DFT results

compound  symmetry  system  method  remark  result  experiment
rhombohedral Al4CuPt  R-3m, no. 166  -  PBEsol  -  density of states N(E) averaged over approximately EF ± 0.4 eV 0.349 states/eV per atom  -
cubic ordered LiZnAs0.75P0.25  P-43m, no. 215  C_{P} center, 1 in 4  MACE-MPA-0 (machine-learned potential)  -  substitution energy E_sub 3.54 eV  -
rutile GeO2  P42/mnm  -  PBEsol  -  calculated maximum gap around the Fermi energy 1.668 eV; calculated HOMO-LUMO energy gap ΔEHL 1.668 eV  band gap 4.68 eV (rutile)
monoclinic AlAs2In5P4  Cm, no. 8  Sn_{In} center (site 5 of 5), 1 in 15  PBEsol  doubtful: it includes the strain energy of another functional's geometry  substitution energy E_sub 0.86 eV  -